{"formula": "B4Pt6Sr", "sg": "P-3m1, trigonal", "xc": "r²SCAN", "mean Bader charge (Sr) [e]": 1.55, "mean Bader charge (Pt) [e]": -0.43, "mean Bader charge (B) [e]": 0.26}
{"formula": "In3ZnZr5", "sg": "P63/mcm, hexagonal", "xc": "r²SCAN", "mean Bader charge (Zr) [e]": 1.07, "mean Bader charge (Zn) [e]": -1.04, "mean Bader charge (In) [e]": -1.45}
{"formula": "B4MnNb5Ru10", "sg": "P4/m, tetragonal", "xc": "r²SCAN", "mean Bader charge (Nb) [e]": 1.35, "mean Bader charge (Mn) [e]": 0.64, "mean Bader charge (Ru) [e]": -0.63, "mean Bader charge (B) [e]": -0.28}
{"formula": "CoIn4Y", "sg": "Cmcm, orthorhombic", "xc": "r²SCAN", "mean Bader charge (Y) [e]": 1.60, "mean Bader charge (Co) [e]": -0.65, "mean Bader charge (In) [e]": -0.24}
{"formula": "CaN8Na4U3", "sg": "R-3m, rhombohedral", "xc": "r²SCAN", "mean Bader charge (Na) [e]": 0.84, "mean Bader charge (Ca) [e]": 1.47, "mean Bader charge (U) [e]": 2.46, "mean Bader charge (N) [e]": -1.53}
{"formula": "InLa12Ni5", "sg": "Immm, orthorhombic", "xc": "r²SCAN", "mean Bader charge (La) [e]": 0.78, "mean Bader charge (Ni) [e]": -1.50, "mean Bader charge (In) [e]": -1.86}
{"formula": "Cu2Mg4Y", "sg": "P42/mnm, tetragonal", "xc": "r²SCAN", "mean Bader charge (Y) [e]": 1.50, "mean Bader charge (Mg) [e]": 1.19, "mean Bader charge (Cu) [e]": -3.13}
{"formula": "B2RuSc", "sg": "Pnma, orthorhombic", "xc": "r²SCAN", "mean Bader charge (Sc) [e]": 1.62, "mean Bader charge (Ru) [e]": -0.44, "mean Bader charge (B) [e]": -0.59}
{"formula": "CoPtGe2", "sg": "P21/m", "xc": "r²SCAN", "mean Bader charge (Co) [e]": -0.05, "mean Bader charge (Pt) [e]": -0.74, "mean Bader charge (Ge) [e]": 0.39}
{"formula": "Mo5N6", "sg": "P63/mcm, hexagonal", "xc": "r²SCAN", "mean Bader charge (Mo) [e]": 1.62, "mean Bader charge (N) [e]": -1.35}
{"formula": "AuSb2", "sg": "Cmcm, orthorhombic", "xc": "r²SCAN+rVV10", "mean Bader charge (Au) [e]": -0.65, "mean Bader charge (Sb) [e]": 0.33}
{"formula": "FeGe2Mg2", "sg": "C2/m, monoclinic", "xc": "r²SCAN", "mean Bader charge (Mg) [e]": 1.59, "mean Bader charge (Fe) [e]": -0.26, "mean Bader charge (Ge) [e]": -1.46}
{"formula": "Ca2O9Si3Sr", "sg": "P-1, triclinic", "xc": "r²SCAN", "mean Bader charge (Sr) [e]": 1.68, "mean Bader charge (Ca) [e]": 1.65, "mean Bader charge (Si) [e]": 3.30, "mean Bader charge (O) [e]": -1.65}
{"formula": "Cl6PdPt", "sg": "C2/m, monoclinic", "xc": "r²SCAN+rVV10", "mean Bader charge (Pd) [e]": 0.78, "mean Bader charge (Pt) [e]": 1.04, "mean Bader charge (Cl) [e]": -0.30}
{"formula": "LaCu9Sn4", "sg": "I4/mcm", "xc": "r²SCAN", "mean Bader charge (La) [e]": 1.54, "mean Bader charge (Cu) [e]": -0.17, "mean Bader charge (Sn) [e]": 0.00}
{"formula": "Co2Pt", "sg": "I41/amd", "xc": "r²SCAN", "mean Bader charge (Co) [e]": 0.37, "mean Bader charge (Pt) [e]": -0.75}
{"formula": "Au4Mg3Pd", "sg": "P4/mmm, tetragonal", "xc": "r²SCAN", "mean Bader charge (Mg) [e]": 1.62, "mean Bader charge (Pd) [e]": -0.25, "mean Bader charge (Au) [e]": -1.16}
{"formula": "F4Ge", "sg": "I-43m, cubic", "xc": "r²SCAN+rVV10", "mean Bader charge (Ge) [e]": 2.75, "mean Bader charge (F) [e]": -0.69}
{"formula": "Ru2Sb2Y", "sg": "I4/mmm, tetragonal", "xc": "r²SCAN", "mean Bader charge (Y) [e]": 1.75, "mean Bader charge (Ru) [e]": -0.68, "mean Bader charge (Sb) [e]": -0.19}
{"formula": "Ag2F8PdRu", "sg": "P-1, triclinic", "xc": "r²SCAN", "mean Bader charge (Ag) [e]": 0.88, "mean Bader charge (Pd) [e]": 1.14, "mean Bader charge (Ru) [e]": 2.18, "mean Bader charge (F) [e]": -0.63}
{"formula": "Eu2Co2GeC", "sg": "Immm", "xc": "r²SCAN", "mean Bader charge (Eu) [e]": 1.33, "mean Bader charge (Co) [e]": -0.29, "mean Bader charge (Ge) [e]": -0.73, "mean Bader charge (C) [e]": -1.35}
{"formula": "BP2Ru2Sr2", "sg": "C2/m, monoclinic", "xc": "r²SCAN", "mean Bader charge (Sr) [e]": 1.41, "mean Bader charge (Ru) [e]": -0.40, "mean Bader charge (B) [e]": -0.28, "mean Bader charge (P) [e]": -0.86}
{"formula": "Br4Cl2SeTl2", "sg": "I4/mmm, tetragonal", "xc": "r²SCAN+rVV10", "mean Bader charge (Tl) [e]": 0.76, "mean Bader charge (Se) [e]": 1.01, "mean Bader charge (Br) [e]": -0.38, "mean Bader charge (Cl) [e]": -0.50}
{"formula": "Ga2H8KLi", "sg": "R-3, rhombohedral", "xc": "r²SCAN", "mean Bader charge (K) [e]": 0.86, "mean Bader charge (Li) [e]": 0.90, "mean Bader charge (Ga) [e]": 1.08, "mean Bader charge (H) [e]": -0.49}
{"formula": "Ba6I3IrTe2", "sg": "C2/m, monoclinic", "xc": "r²SCAN+rVV10", "mean Bader charge (Ba) [e]": 1.27, "mean Bader charge (Ir) [e]": -2.26, "mean Bader charge (Te) [e]": -1.42, "mean Bader charge (I) [e]": -0.85}
{"formula": "CaCuHoS3", "sg": "Cmcm, orthorhombic", "xc": "r²SCAN", "mean Bader charge (Ca) [e]": 1.55, "mean Bader charge (Ho) [e]": 1.93, "mean Bader charge (Cu) [e]": 0.38, "mean Bader charge (S) [e]": -1.29}
{"formula": "AcN3NaNb", "sg": "C2/c, monoclinic", "xc": "r²SCAN", "mean Bader charge (Na) [e]": 0.83, "mean Bader charge (Ac) [e]": 2.05, "mean Bader charge (Nb) [e]": 2.28, "mean Bader charge (N) [e]": -1.72}
{"formula": "CuMgSn", "sg": "F-43m, cubic", "xc": "r²SCAN", "mean Bader charge (Mg) [e]": 1.58, "mean Bader charge (Cu) [e]": -1.04, "mean Bader charge (Sn) [e]": -0.54}
{"formula": "O13Te5Y2", "sg": "P-1, triclinic", "xc": "r²SCAN+rVV10", "mean Bader charge (Y) [e]": 2.31, "mean Bader charge (Te) [e]": 2.41, "mean Bader charge (O) [e]": -1.28}
{"formula": "NbO6TaV", "sg": "P-31c, trigonal", "xc": "r²SCAN+U", "mean Bader charge (Ta) [e]": 2.95, "mean Bader charge (Nb) [e]": 2.91, "mean Bader charge (V) [e]": 1.66, "mean Bader charge (O) [e]": -1.25}
{"formula": "Cr3V13", "sg": "Amm2, orthorhombic", "xc": "r²SCAN", "mean Bader charge (V) [e]": 0.11, "mean Bader charge (Cr) [e]": -0.48}
{"formula": "Al2MnTe4", "sg": "I-4, tetragonal", "xc": "r²SCAN+rVV10", "mean Bader charge (Mn) [e]": 0.97, "mean Bader charge (Al) [e]": 1.99, "mean Bader charge (Te) [e]": -1.23}